Calculated properties

DFT (r2SCAN) predicts that AlPO4 [P63mc] has an electron density of states mass of 0.62 m_e, an effective density of conduction states at 300 K of 1.2e+19 per cm³, a distance to the next conduction band of 1.67 eV, a hole mass of 2.4 m_e, a hole density of states mass of 11 m_e and an effective density of valence states at 300 K of 8.8e+20 per cm³.

DFT (r2SCAN) predicts that Ca5Ir [Pnma, #62] has a states at the Fermi level per eV per atom of its element (Ca 3d) of 0.44 and a states at the Fermi level per eV per atom of its element (Ir 5d) of 0.21.